{"compound": "In3Al2P3As2", "space_group": "Imm2", "system": "biaxially strained by -1% in the (001) plane", "method": "SCAN", "calculated band gap [eV]": 1.2}